1. TiAlN2 (I41/amd), Br at a vacancy trap on the Al sublattice, Br next to 6 N and 3 Ti and 1 Al, one Ti atom moved from its own site to a site of Al: r2SCAN meta-GGA q_Bader(Br) -0.26 e, Br Bader volume 15.0 Å^3
2. Cu (Fm-3m), interstitial Br, another low site, Br takes a site of Cu and pushes that atom out, Br next to 9 Cu, host Cu displaced off the lattice sites, 0.53 Å from the nearest ideal Cu site: r2SCAN meta-GGA q_Bader(Br) -0.45 e, Br Bader volume 16.6 Å^3